Simulation summary

Task: estimate the TPSS result for CaCuMgSi2 (No. 119).
Answer: density of states within about 0.2 eV of the Fermi level 0.200 states/eV per atom

Q: What does r2SCAN+D3(BJ) give for Ba2ScAuO6 (Fm-3m)?
A: The static dielectric constant is 21.8.